First-principles data

r²SCAN run on ordered CaHf0.5Ti0.5O3 (P21/c) (remark: without LO-TO splitting) finished: top zone-centre optical mode = 802 cm⁻¹
r2SCAN+rVV10 run on CoGeOS (P21/m) (remark: has imaginary modes; without LO-TO splitting) finished: top zone-centre optical mode = 610 cm⁻¹
r²SCAN run on Mn2TiS4 (Cm) (remark: without LO-TO splitting) finished: top zone-centre optical mode = 344 cm⁻¹
r2SCAN+rVV10 run on KHgRhCl6 (P-31c) (remark: has imaginary modes; without LO-TO splitting) finished: top zone-centre optical mode = 333 cm⁻¹
r2SCAN+U run on 6H-perovskite Ba3FeIr2O9 (remark: without LO-TO splitting) finished: top zone-centre optical mode = 719 cm⁻¹
r²SCAN run on Y4MnS7 (Cm) (remark: without LO-TO splitting) finished: top zone-centre optical mode = 332 cm⁻¹
r²SCAN run on Sr2O(CN2) (R-3m) (remark: without LO-TO splitting) finished: top zone-centre optical mode = 2135 cm⁻¹
r2SCAN+U run on MgNiSiO4 (Pnma) (remark: without LO-TO splitting) finished: top zone-centre optical mode = 964 cm⁻¹